{"formula": "CsGeBrI2", "sg": "#1", "case": "neutral Br self-interstitial, 30-atom cell, from the pure elements", "xc": "HSE", "remark": "doubtful: it includes the strain energy of another functional's geometry", "E_form [eV]": 0.71}
{"formula": "Zr2TaSnSe8 (zirconium tantalum tin selenide)", "sg": "#6", "case": "freestanding sheet, 1 layer", "xc": "MGGAC", "density of electronic states g(E) within roughly 0.2 eV on either side of the Fermi level [states/eV per atom]": 0.261}